At the PBEsol level, a two-dimensional crystal of GeP shows an electron affinity of 4.04 eV. According to PET-OMAD-S+D3(BJ) (machine-learned potential), the (100) surface of CsCNS (Pnma) (12.3 Å film) has a surface energy of 0.25 J/m².